Relaxed structures from a DFT study of Zn on Ga's site at the Ga core of the 30° Shockley partial in GaP (F-43m)

They can include metastable forms and reference structures, such as a clean host or a free molecule. Learned potentials proposed many of the starting structures, and made any amorphous part.

The defect in the dipole's cell (Ga287P288Zn, charge -1), relaxed in r2SCAN:
576
Lattice="20.6184 -18.908 0.9328 19.5518 18.908 -0.8187 0 0 15.4207" pbc="T T T"
P 12.015 9.048 -0.343
Ga 27.626 9.825 -0.276
P 16.534 5.897 -0.174
Ga 25.452 6.662 -0.195
P 18.741 9.033 -0.155
P 25.414 9.025 -0.2
Ga 14.261 9.826 -0.223
P 14.286 12.191 -0.198
P 21.069 2.742 -0.065
Ga 16.598 3.54 -0.11
Ga 23.291 3.524 -0.09
P 23.226 5.885 -0.143
Ga 18.768 6.673 -0.142
Ga 20.971 9.812 -0.15
P 20.97 12.174 -0.117
Ga 16.529 12.972 -0.126
Ga 23.192 12.957 -0.144
P 23.213 15.318 -0.072
Ga 21.181 0.384 0.046
P 16.592 15.332 -0.043
Ga 18.833 16.134 -0.017
P 12.471 -0.441 0.141
Ga 14.626 0.397 0.053
Ga 25.823 -2.745 0.229
Ga 12.492 -2.809 0.278
P 28.168 -6.668 0.388
P 30.425 -3.444 0.388
Ga 10.315 -6.062 0.451
Ga 30.408 -5.826 0.48
P 10.345 -3.745 0.457
P 8.069 -6.739 0.571
Ga 5.864 -2.79 0.688
Ga 32.694 -2.693 0.827
P 5.908 -0.411 0.823
Ga 3.759 0.425 0.929
P 39.645 -0.406 1.06
Ga 37.438 0.397 1.116
P 32.866 -0.353 1.228
P 4.06 2.774 1.155
Ga 6.328 3.545 1.219
P 6.384 5.907 1.319
Ga 33.13 3.588 1.448
P 33.192 5.945 1.471
Ga 8.638 6.666 1.5
P 9.214 -0.602 1.616
P 10.985 2.699 1.625
P 30.935 2.881 1.593
Ga 28.776 6.723 1.583
P 28.741 9.076 1.635
Ga 10.894 9.865 1.559
Ga 13.213 3.532 1.733
P 13.162 5.894 1.659
P 26.568 5.894 1.723
Ga 15.402 6.679 1.739
P 15.387 9.04 1.718
Ga 24.306 9.806 1.735
P 17.722 2.747 1.842
P 24.399 2.747 1.847
Ga 26.619 3.522 1.757
P 19.886 5.888 1.793
Ga 22.114 6.666 1.783
P 22.082 9.027 1.774
Ga 17.624 9.821 1.77
P 17.638 12.182 1.804
P 24.296 12.167 1.766
Ga 19.869 12.968 1.822
P 28.89 -0.383 1.879
Ga 24.537 0.39 1.935
Ga 19.949 3.529 1.851
P 19.919 15.33 1.902
Ga 22.145 16.13 1.884
P 15.648 -0.399 2.034
P 22.321 -0.404 1.974
Ga 11.305 0.375 1.995
Ga 17.86 0.392 1.992
P 18.011 -16.142 2.119
Ga 20.23 -15.345 2.088
P 20.231 -3.545 2.108
Ga 15.776 -2.759 2.134
Ga 22.456 -2.76 2.109
P 20.294 -12.984 2.164
Ga 15.849 -12.19 2.221
Ga 22.524 -12.197 2.175
P 15.865 -9.83 2.245
P 22.548 -9.835 2.203
Ga 24.783 -9.051 2.246
Ga 18.082 -9.047 2.203
P 18.064 -6.687 2.188
P 24.777 -6.689 2.22
Ga 20.287 -5.903 2.172
P 13.571 -3.561 2.223
P 26.973 -3.534 2.197
Ga 29.204 -2.694 2.236
Ga 30.942 0.65 2.246
Ga 13.61 -5.923 2.264
Ga 27.014 -5.892 2.289
Ga 9.19 -2.891 2.309
P 29.279 -9.862 2.392
Ga 11.416 -9.08 2.368
P 11.403 -6.726 2.4
P 31.533 -6.664 2.443
Ga 6.958 -5.962 2.512
P 6.974 -3.608 2.562
Ga 7.215 0.392 2.631
Ga 33.786 -5.907 2.652
P 33.839 -3.548 2.735
Ga 36.103 -2.774 2.826
P 2.735 -0.408 2.861
Ga 0.536 0.403 2.917
P 36.339 -0.417 3.027
Ga 34.143 0.368 3.123
P 7.499 2.712 3.134
P 34.255 2.756 3.324
Ga 32.091 6.711 3.418
Ga 9.778 3.448 3.478
Ga 29.91 3.681 3.528
P 9.774 5.838 3.459
P 29.855 6.012 3.531
P 12.015 9.045 3.513
Ga 12.013 6.667 3.562
Ga 25.456 6.673 3.648
Ga 14.259 9.83 3.634
Ga 27.634 9.833 3.576
P 14.349 2.743 3.703
P 27.732 2.761 3.694
Ga 16.588 3.53 3.75
P 16.528 5.89 3.683
P 23.232 5.889 3.71
Ga 18.764 6.671 3.714
P 18.742 9.032 3.699
P 25.418 9.036 3.654
Ga 20.973 9.815 3.705
P 14.279 12.196 3.66
P 20.981 12.179 3.737
Ga 16.522 12.972 3.734
Ga 23.207 12.967 3.71
Ga 27.808 0.382 3.823
P 21.07 2.744 3.789
Ga 23.287 3.527 3.763
P 16.577 15.332 3.822
P 23.258 15.334 3.78
Ga 18.814 16.131 3.842
P 19.001 -0.402 3.911
P 25.607 -0.403 3.904
Ga 14.473 0.392 3.932
Ga 21.209 0.387 3.891
P 21.334 -16.137 4.01
Ga 23.57 -15.339 4.022
Ga 19.112 -2.76 4.026
P 12.23 -0.417 4.04
Ga 16.903 -15.351 4.066
P 16.96 -12.985 4.131
P 23.64 -12.979 4.106
Ga 19.178 -12.197 4.1
P 19.197 -9.833 4.128
Ga 21.424 -9.049 4.126
P 21.409 -6.688 4.109
Ga 16.95 -5.908 4.117
Ga 23.641 -5.906 4.132
P 16.899 -3.549 4.057
P 23.587 -3.548 4.06
Ga 12.439 -2.772 4.138
Ga 25.818 -2.75 4.091
Ga 25.882 -12.197 4.169
P 25.915 -9.831 4.187
Ga 14.753 -9.056 4.183
P 14.736 -6.699 4.175
P 28.172 -6.664 4.242
P 30.441 -3.44 4.237
P 12.543 -9.849 4.266
Ga 28.159 -9.041 4.293
Ga 10.26 -5.904 4.315
Ga 30.413 -5.825 4.333
P 10.221 -3.51 4.328
P 8.06 -6.718 4.428
Ga 5.936 -2.79 4.537
P 6.189 -0.421 4.633
Ga 32.732 -2.728 4.669
Ga 31.008 0.616 4.722
Ga 3.942 0.397 4.75
P 39.583 -0.408 4.931
Ga 37.381 0.399 4.999
P 4.091 2.761 5
P 33.066 -0.413 5.073
Ga 6.347 3.534 5.059
P 6.394 5.9 5.163
Ga 33.183 3.6 5.273
P 33.205 5.952 5.331
Ga 8.643 6.666 5.348
P 30.988 2.863 5.427
Ga 10.894 9.866 5.413
P 10.942 2.674 5.505
P 13.15 5.877 5.519
Ga 28.76 6.727 5.482
P 28.74 9.076 5.494
Ga 13.192 3.508 5.598
Ga 26.614 3.538 5.608
P 19.887 5.888 5.647
P 26.556 5.902 5.578
Ga 15.394 6.669 5.594
Ga 22.114 6.666 5.636
P 15.383 9.033 5.571
P 22.079 9.026 5.629
Ga 17.622 9.816 5.623
Ga 24.302 9.802 5.591
P 24.289 12.161 5.627
P 29.062 -0.341 5.733
P 17.726 2.747 5.694
P 24.4 2.747 5.697
Ga 19.951 3.529 5.705
P 17.64 12.178 5.655
Ga 19.871 12.967 5.672
P 19.926 15.33 5.747
Ga 22.152 16.135 5.724
P 15.67 -0.405 5.831
P 22.299 -0.406 5.844
Ga 17.875 0.391 5.813
Ga 24.505 0.388 5.816
Ga 20.225 -15.343 5.948
P 18.003 -16.141 5.98
P 20.291 -12.981 6.02
Ga 22.52 -12.189 6.032
P 18.063 -6.686 6.048
Ga 20.286 -5.904 6.031
P 13.574 -3.568 6.044
P 20.228 -3.545 5.969
Ga 15.778 -2.764 5.973
Ga 22.452 -2.761 5.968
Ga 11.174 0.365 6.045
Ga 15.863 -12.185 6.075
P 15.866 -9.827 6.105
P 22.549 -9.828 6.058
Ga 18.085 -9.046 6.061
Ga 24.786 -9.044 6.103
P 24.784 -6.681 6.075
Ga 13.614 -5.928 6.103
Ga 27.024 -5.881 6.143
P 26.994 -3.517 6.05
Ga 29.234 -2.672 6.087
P 29.281 -9.862 6.245
Ga 11.417 -9.085 6.192
P 11.405 -6.733 6.191
P 31.531 -6.663 6.3
Ga 6.951 -5.972 6.379
Ga 9.157 -2.887 6.377
Ga 33.782 -5.906 6.517
P 6.949 -3.623 6.457
P 33.829 -3.545 6.613
Ga 36.089 -2.764 6.694
P 2.768 -0.401 6.65
Ga 0.563 0.403 6.723
Ga 7.083 0.41 6.685
P 36.276 -0.402 6.924
Ga 34.063 0.419 7.045
P 7.461 2.74 7.012
P 9.156 -0.595 7.063
P 34.24 2.784 7.189
Ga 9.755 3.468 7.347
P 9.765 5.85 7.317
Ga 32.087 6.718 7.278
Ga 29.899 3.583 7.38
P 29.871 5.946 7.384
Ga 12.009 6.67 7.417
P 12.015 9.047 7.367
Ga 27.623 9.823 7.434
P 27.709 2.773 7.545
P 16.534 5.897 7.537
Ga 25.447 6.665 7.515
P 25.412 9.026 7.51
Ga 14.261 9.826 7.488
P 14.287 12.19 7.513
Ga 27.878 0.42 7.622
P 14.371 2.743 7.556
P 21.07 2.742 7.645
Ga 16.596 3.54 7.601
Ga 23.292 3.526 7.621
P 23.224 5.886 7.567
Ga 18.767 6.674 7.568
P 18.74 9.033 7.555
Ga 20.97 9.813 7.56
P 20.969 12.174 7.594
Ga 16.529 12.971 7.585
Ga 23.191 12.957 7.566
P 23.212 15.318 7.639
P 25.662 -0.392 7.732
P 16.594 15.331 7.668
Ga 18.834 16.133 7.693
P 18.964 -0.4 7.774
Ga 14.626 0.397 7.763
Ga 21.181 0.384 7.757
P 21.345 -16.139 7.856
Ga 16.903 -15.347 7.926
Ga 23.581 -15.342 7.865
P 16.882 -3.544 7.915
P 23.596 -3.542 7.913
Ga 19.1 -2.757 7.883
Ga 25.828 -2.743 7.94
P 12.47 -0.442 7.851
P 16.96 -12.983 7.991
P 23.644 -12.981 7.952
Ga 19.18 -12.196 7.958
Ga 25.887 -12.207 8.018
P 19.2 -9.833 7.984
P 25.916 -9.837 8.04
Ga 14.744 -9.053 8.041
Ga 21.426 -9.047 7.983
P 14.721 -6.692 8.034
P 21.414 -6.687 7.963
Ga 16.939 -5.905 7.974
Ga 23.646 -5.901 7.987
Ga 12.492 -2.809 7.989
P 12.524 -9.829 8.123
Ga 28.159 -9.045 8.147
P 28.168 -6.668 8.099
P 30.427 -3.447 8.099
Ga 10.315 -6.062 8.162
Ga 30.409 -5.83 8.191
P 10.345 -3.745 8.167
P 8.068 -6.74 8.281
Ga 5.863 -2.789 8.399
Ga 32.697 -2.699 8.535
P 5.908 -0.41 8.534
Ga 3.759 0.425 8.639
P 39.649 -0.407 8.77
Ga 37.444 0.396 8.828
P 32.874 -0.357 8.932
P 4.06 2.774 8.867
Ga 6.328 3.545 8.93
P 6.384 5.907 9.03
Ga 33.163 3.595 9.149
P 33.198 5.948 9.188
Ga 8.638 6.666 9.21
P 9.214 -0.601 9.327
P 10.985 2.698 9.336
P 30.954 2.88 9.313
Ga 28.765 6.72 9.327
P 28.742 9.071 9.342
Ga 10.894 9.864 9.27
Ga 13.212 3.532 9.444
P 13.161 5.894 9.37
P 26.561 5.898 9.436
Ga 15.402 6.679 9.45
P 15.386 9.04 9.429
Ga 24.304 9.806 9.448
Ga 26.625 3.533 9.498
P 19.885 5.888 9.503
Ga 22.113 6.667 9.496
P 22.08 9.028 9.484
Ga 17.624 9.821 9.481
P 17.637 12.182 9.515
P 24.295 12.167 9.476
Ga 19.869 12.968 9.533
P 28.884 -0.39 9.594
P 17.721 2.747 9.551
P 24.408 2.747 9.553
Ga 19.947 3.529 9.56
P 19.919 15.33 9.613
Ga 22.145 16.13 9.595
P 15.648 -0.4 9.744
P 22.323 -0.403 9.685
Ga 11.304 0.375 9.705
Ga 17.86 0.392 9.702
Ga 24.538 0.389 9.652
P 18.018 -16.143 9.828
Ga 20.236 -15.345 9.798
P 20.232 -3.544 9.818
Ga 15.775 -2.759 9.844
Ga 22.457 -2.759 9.821
P 20.296 -12.983 9.875
Ga 15.858 -12.188 9.933
Ga 22.525 -12.197 9.885
P 22.549 -9.834 9.913
Ga 18.084 -9.047 9.914
P 18.065 -6.687 9.898
P 24.777 -6.689 9.93
Ga 20.288 -5.903 9.882
P 13.571 -3.562 9.933
P 26.973 -3.534 9.909
Ga 30.944 0.621 9.949
P 15.865 -9.829 9.956
Ga 24.784 -9.05 9.956
Ga 13.61 -5.924 9.974
Ga 27.014 -5.893 10
Ga 9.19 -2.89 10.019
Ga 29.206 -2.703 9.95
P 29.279 -9.862 10.102
Ga 11.417 -9.081 10.083
P 11.402 -6.728 10.11
P 31.533 -6.665 10.154
Ga 6.957 -5.961 10.221
P 6.974 -3.607 10.272
Ga 7.215 0.392 10.341
Ga 33.786 -5.908 10.363
P 33.84 -3.548 10.446
Ga 36.104 -2.776 10.537
P 2.735 -0.408 10.572
Ga 0.536 0.403 10.629
P 36.342 -0.419 10.736
Ga 34.147 0.366 10.831
P 7.499 2.712 10.845
P 34.259 2.753 11.029
Ga 32.092 6.711 11.142
Ga 9.778 3.448 11.189
P 9.774 5.838 11.17
P 12.015 9.045 11.224
Ga 29.913 3.682 11.274
P 29.856 6.012 11.255
Ga 12.013 6.667 11.272
Ga 14.259 9.83 11.344
Ga 27.634 9.833 11.287
P 14.349 2.743 11.413
P 27.734 2.762 11.417
P 16.528 5.89 11.393
P 23.232 5.889 11.42
Ga 18.764 6.671 11.425
Ga 25.456 6.673 11.375
P 18.742 9.032 11.41
P 25.418 9.035 11.364
Ga 20.973 9.815 11.416
P 14.278 12.196 11.371
P 20.981 12.179 11.448
Ga 16.521 12.973 11.445
Ga 23.206 12.967 11.421
Ga 27.811 0.382 11.545
P 21.071 2.744 11.496
Ga 16.588 3.53 11.46
Ga 23.289 3.527 11.475
P 16.576 15.333 11.534
P 23.258 15.334 11.491
P 19.001 -0.402 11.621
P 25.61 -0.401 11.618
Ga 14.473 0.392 11.642
Ga 21.21 0.387 11.603
Ga 18.813 16.131 11.553
P 21.334 -16.137 11.722
Ga 23.57 -15.339 11.734
Ga 19.112 -2.76 11.737
P 12.23 -0.417 11.75
Ga 16.906 -15.351 11.771
P 16.96 -12.985 11.844
P 23.64 -12.979 11.817
Ga 19.179 -12.197 11.811
P 19.197 -9.833 11.838
Ga 21.424 -9.049 11.837
P 21.409 -6.688 11.819
Ga 16.95 -5.908 11.827
Ga 23.641 -5.906 11.843
P 16.899 -3.549 11.767
P 23.587 -3.548 11.771
Ga 12.439 -2.772 11.848
Ga 25.819 -2.75 11.804
Ga 25.882 -12.197 11.88
P 25.915 -9.831 11.898
Ga 14.754 -9.056 11.896
P 14.736 -6.698 11.886
P 12.544 -9.849 11.979
Ga 28.159 -9.041 12.003
P 28.172 -6.664 11.953
Ga 10.26 -5.904 12.026
Ga 30.413 -5.825 12.044
P 10.221 -3.51 12.037
P 30.44 -3.441 11.95
P 8.06 -6.718 12.135
Ga 5.936 -2.79 12.248
P 6.188 -0.421 12.344
Ga 32.732 -2.725 12.378
Ga 31.021 0.649 12.424
Ga 3.941 0.397 12.461
P 39.58 -0.408 12.642
Ga 37.378 0.399 12.712
P 4.09 2.761 12.711
P 33.063 -0.411 12.778
Ga 6.346 3.534 12.77
P 6.394 5.9 12.873
Ga 33.164 3.593 12.974
P 33.202 5.949 13.049
P 30.99 2.866 13.146
Ga 8.643 6.666 13.059
Ga 10.894 9.867 13.124
P 10.942 2.674 13.216
P 13.15 5.877 13.229
Ga 28.77 6.732 13.225
P 28.739 9.082 13.2
Ga 13.193 3.508 13.309
P 26.563 5.898 13.291
Ga 15.394 6.669 13.305
Ga 22.115 6.665 13.349
P 15.383 9.033 13.281
P 22.08 9.025 13.339
Ga 17.622 9.816 13.334
Ga 24.304 9.802 13.304
P 24.29 12.161 13.337
P 29.074 -0.329 13.445
P 17.727 2.747 13.403
P 24.395 2.747 13.404
Ga 19.953 3.529 13.414
Ga 26.617 3.528 13.352
P 19.887 5.887 13.357
P 17.64 12.178 13.366
Ga 19.871 12.968 13.383
Ga 22.152 16.135 13.434
P 15.67 -0.404 13.541
Ga 17.875 0.392 13.523
Ga 24.506 0.39 13.532
P 19.925 15.33 13.457
P 22.3 -0.407 13.555
P 17.996 -16.141 13.691
Ga 20.219 -15.343 13.658
P 20.29 -12.981 13.732
Ga 22.519 -12.19 13.742
Ga 20.286 -5.904 13.741
P 20.228 -3.546 13.679
Ga 15.778 -2.763 13.683
Ga 22.452 -2.761 13.679
Ga 15.855 -12.186 13.788
P 15.867 -9.826 13.816
P 22.549 -9.828 13.768
Ga 18.084 -9.046 13.772
Ga 24.785 -9.044 13.813
P 18.063 -6.686 13.758
P 24.784 -6.681 13.785
Ga 13.614 -5.926 13.814
P 13.574 -3.566 13.754
P 26.996 -3.516 13.762
Ga 29.233 -2.66 13.796
Ga 11.175 0.365 13.755
Ga 11.416 -9.083 13.908
P 11.406 -6.73 13.901
Ga 27.024 -5.879 13.853
P 29.281 -9.862 13.955
P 31.53 -6.662 14.011
Ga 6.952 -5.974 14.089
Ga 9.157 -2.888 14.087
Ga 33.781 -5.903 14.228
P 6.95 -3.624 14.167
P 33.826 -3.543 14.324
Ga 36.086 -2.761 14.404
P 2.766 -0.401 14.361
Ga 0.561 0.404 14.434
Ga 7.083 0.41 14.396
P 36.267 -0.4 14.635
P 7.462 2.74 14.722
P 9.156 -0.595 14.773
Ga 34.052 0.429 14.757
P 34.226 2.79 14.902
P 9.766 5.85 15.028
Ga 32.059 6.723 14.99
Ga 9.756 3.468 15.058
Zn 29.889 3.585 15.079
P 29.874 5.934 15.094
Ga 12.01 6.671 15.128
Ga 27.872 0.45 15.33
P 14.372 2.743 15.266
P 27.716 2.778 15.262
P 25.664 -0.399 15.443
P 18.964 -0.399 15.485
P 21.341 -16.138 15.566
Ga 16.889 -15.349 15.638
Ga 23.578 -15.342 15.576
P 16.883 -3.542 15.625
P 23.593 -3.546 15.623
Ga 19.1 -2.756 15.593
P 16.957 -12.984 15.701
P 23.643 -12.981 15.663
Ga 19.176 -12.197 15.668
Ga 25.887 -12.207 15.728
P 19.199 -9.834 15.694
Ga 21.425 -9.049 15.694
P 14.724 -6.688 15.744
P 21.413 -6.689 15.674
Ga 16.941 -5.902 15.684
Ga 23.644 -5.904 15.697
P 12.53 -9.821 15.833
P 25.916 -9.837 15.75
Ga 14.744 -9.048 15.751
Ga 28.158 -9.045 15.857
